| compound | space group | method | volume [Å³ per atom] |
|---|---|---|---|
| ordered InP0.5Sb0.5 | P3m1 | PBEsol | 29.8 |